{"compound": "bare Al(111) following chlorine adsorption, 1.2 × 10¹⁴ cm⁻² Cl added", "system": "reaction HCl(g) → Cl(surface) + 1/2 H2(g), 0.83 nm² supercell", "method": "RPBE//r2SCAN+rVV10", "remark": "r2SCAN+rVV10 missed its lab check", "mean reaction energy (from zero up to this coverage) [eV]": -0.97}
{"compound": "OH-covered am-SiO2 in a rearranged geometry, with 4.1 × 10¹⁴ OH/cm² replaced by Cl", "system": "reaction OH(surface) + 1/2 Cl2(g) → Cl(surface) + 1/2 O2(g) + 1/2 H2(g), 1.45 nm² supercell", "method": "rev-vdW-DF2//r2SCAN+rVV10", "remark": "not checked against measurements; a rebuilt layer, which a real surface needn't reach; one patch of a glass that a learned potential made", "mean reaction energy (from zero up to this coverage) [eV]": 1.78}